First-principles data

Q: What does HSE give for RbHgBi (space group P63/mmc)?
A: The calculated Eg is 0.00 eV.